Simulation summary

- AlN, Ta_Al center, charge -1, spin 3/2, about Cs symmetry, nucleus: Al with 4 N at 1.85 to 1.92 Å, 2.93 Å from the atom with the most spin, mean of 2 alike: DD-PBE0 on HSE06 geometries (remark: sensitive to the k-mesh; the sign means little, as η is near 1) ²⁷Al nuclear quadrupole coupling constant (NQCC) 2.03 MHz